Calculated properties

r2SCAN gives tetragonal V4N3 in I4/mmm, #139 a L* of 83, a CIELAB a* of -1, a CIELAB yellow-blue coordinate b* of 3 and a C* value in CIELAB color space of 4.

r²SCAN+rVV10 gives Cu-MOF-74 (C8H2Cu2O6) an average Bader volume per Cu atom of 11.4 Å³, an average Bader volume per H atom of 5.8 Å³, an average Bader volume per C atom of 8.8 Å³ and an average Bader volume per O atom of 14.1 Å³.

r2SCAN predicts that cubic InPtNiMn in F-43m, #216 has a volume per atom of 15 A^3/atom.

r2SCAN predicts that tetragonal ZnCo3Ti2 in P4/mmm, #123 has a Ti-3d N(E_F) per eV per Ti atom of 0.80, a Co-3d N(E_F) per eV per Co atom of 0.37 and a Zn-3d N(E_F) per eV per Zn atom of 0.013.